Within HSE06, a pair made of Al-site Ca and Al-site Ca in alpha-alumina (#167) (charge -1, spin 1/2, about C1 symmetry, nucleus: Al with 6 O at 1.85 to 1.98 Å, 2.76 Å from the atom with the most spin) (remark: the isotropic part lacks core polarization) is found to have an isotropic ²⁷Al hyperfine coupling a of -11.2 MHz and an axial ²⁷Al hyperfine coupling b (A∥ = a + 2b) of 0.71 MHz.
Within PBEsol on HSE06 geometries, Al-site Zr in aluminum nitride (AlN) (charge 0, spin 1/2, about Cs symmetry, nucleus: Al with 4 N at 1.87 to 1.92 Å, 3.01 Å from the atom with the most spin) (remark: the isotropic part lacks core polarization) is found to have an isotropic ²⁷Al hyperfine coupling a of 32.6 MHz and an axial ²⁷Al hyperfine coupling b (A∥ = a + 2b) of 0.29 MHz.